Computed values

| formula | space group | case | method | DOS within ~0.4 eV of EF [states/eV per atom] |
|---|---|---|---|---|
| trigonal TiSn₃NbS₁₀ | P3m1 | neutral sulfur vacancy (site 1 of 10), 45 atoms per supercell | r2SCAN+D3(BJ) | 0.229 |